Compound & System & Functional & Partial charge of the reacting Cu atom at the transition state from Bader analysis [e] & Partial charge of the reacting O atom at the transition state from Bader analysis [e] & Partial charge of the reacting Hf atom at the transition state from Bader analysis [e] & Partial charge of the reacting Cl atom at the transition state from Bader analysis [e] \\
\hline
clean (111) facet of Cu & reaction [C4H7O2]* + HfCl4 → Cl* + [C4H7O2]HfCl3* at a full inhibitor layer of butanoic acid (bound by nPrCOOH → C4H7O2* + ½ H2; 6.1 per nm²), less one molecule per cell,, surface cell area 1.48 nm² & r2SCAN+rVV10 & 0.14 & -1.27 & 2.58 & -0.59 \\